RPBE//rev-vdW-DF2 gives H abstraction from BH3* forming BH2* and H* on Ru(0001) functionalized with 2.5 acac per nm² (1.59 nm² cell, acac: acetylacetonate) (remark: not checked against measurements) a reaction energy relative to isolated adsorbed species, without coadsorbate interactions of -0.09 eV. CCSD(T)//ωB97X-D3(BJ) gives gaseous Co(OAc) (name: (acetato)cobalt) (remark: not checked against measurements; spin-contaminated) a vertical IP of 7.38 eV, a first adiabatic ionization energy of 7.09 eV, a vertical electron affinity (VEA) of 1.16 eV and an adiabatic EA with rearrangement of the anion of 1.34 eV. DFT (r2SCAN) predicts that β-Ga2O3 (space group C2/m) doped with 9.5×10²⁰ cm⁻³ Si substituting for 2.5% of the Ga (periodic array of neutral dopants, site beside 4 O, at the undoped r2SCAN lattice, site symmetry m) (remark: not checked against measurements) has a mean bond distance between the silicon atom and its first neighbours of 1.653 Å, a distance from Si to its closest neighboring atom of 1.647 Å, a largest first-shell Si–neighbor separation of 1.659 Å, a Si off-center displacement of 0.02 Å and an average bond length of the replaced host atom before doping of 1.847 Å. DFT (PBEsol) gives C-site Nb (NbC) in 3C-SiC (charge +1, Nb relaxed off the site) (remark: from a small supercell, whose images affect the defect strongly) a minimum principal value of the onsite force-constant tensor Φ_ii of the niobium atom of 14.1 eV/Å², a Nb self-force constant in the principal direction of intermediate stiffness of 31.9 eV/Å² and an on-site spring constant k_max of niobium in the direction of greatest stiffness of 31.9 eV/Å². ωB97M-V//ωB97X-D3(BJ) gives gas-phase Ga⁻ formation from Ga(CF3)⁻ by CF3 elimination (remark: not checked against measurements; an atom's spin-orbit lowering may be too small) a dissociation energy D_0 of 3.24 eV. ωB97M-V/SMD//B3LYP-D4 predicts that Si-O bond breaking (Hf silicate cluster: Si(OH)3-OHf(OH)3, etchant: HF + H3O⁺, solvent: water) (3 further explicit waters, etchant at 1 mol/L, its parts already together, associative path) (remark: this method missed its lab check; a structure keeps a stray imaginary mode; includes the metal's uptake of water; the metal may hold too few waters; forms with a further bridge, which can be much lower, were left out) has an electronic energy of TS1 (Si–F bond formation and H transfer) relative to the separated reactants of -151.3 kJ mol⁻¹. r²SCAN ΔSCF predicts that the C-Sb pair (C(i)–Sb(Si)) in Si (charge +1, atom: C with 3 Si at 1.73 to 1.81 Å, part of the defect) (remark: such values missed their lab check; one k-point can split like atoms by about 0.3 eV) has a C 1s core-level binding energy shift relative to substitutional C on the Si site in charge state 0 of -2.15 eV, an initial-state contribution to the C 1s core-level shift relative to substitutional C on the Si site in charge state 0 of -2.21 eV and a final-state contribution to the C 1s core-level shift relative to C on the Si site in charge state 0 of 0.06 eV. DFT (r2SCAN) gives a single O2 molecule in an interstitial position in amorphous 1:5 Ga-Zn oxide (at a site beside a void where it rests at charge 0 as a triplet O2 molecule, with O bonded to Zn at 2.49 Å, and O bonded to no metal) (remark: a learned potential made the glass; not checked against measurements, and a related check on crystals missed; one site in one model) an effective correlation energy U of 0.08 eV. DFT (r2SCAN) predicts that Hf-site Be (BeHf) in m-HfO2 (net spin 0 μB at charge 0 and 1 μB at charge -1, in a metastable form at charge -1) (remark: it has rearranged away from the named sites; the same atoms are lower as another defect; one charge is never the lowest (negative U); the carrier changes its orbital on the way; one vibration describes it poorly; the host also self-traps holes; from an extrapolated curve; such barriers missed their lab check, and real ones can be far lower) has a classical thermal barrier for hole capture from the 1D configuration-coordinate model, starting charge state -1 of 0.60 eV and an activation barrier for capture of a hole at charge -1, Marcus model of 0.33 eV. r²SCAN+rVV10 gives a C atom (bonded to 2 H and 2 C; one of 2 alike) of gaseous pyrrolidine (isolated molecule) a d_C-H of 1.09 Å, a smallest bonded C–C distance of 1.54 Å and a d_max(C–C) of 1.55 Å. r²SCAN+rVV10 predicts that Li and Ga co-doped wurtzite ZnO (8.33% and 8.33% of cation sites, respectively) (stress-free, one quasi-random Zn40Li4Ga4O48 cell, single domain) (remark: not checked against measurements) has a second-order elastic constant C11 of 198 GPa, a second-order elastic constant C12 of 120 GPa, a second-order elastic constant C13 of 102 GPa, a second-order elastic constant C33 of 193 GPa and a second-order elastic constant C44 of 37 GPa. r²SCAN+rVV10 predicts that t-phase Hf0.5Zr0.5O2 (space group P42/nmc) with 6.25 cation% Si (clamped to the polar phase's (111) plane at -3% biaxial strain, in its own lowest orientation, one quasi-random Hf15Zr15Si2O64 cell) (remark: this method missed its lab check; the monoclinic phase is strongly distorted; the tetragonal cell is distorted, and is tetragonal only on average) has a relative energy ΔE (vs. monoclinic film) of -45.6 meV per formula unit.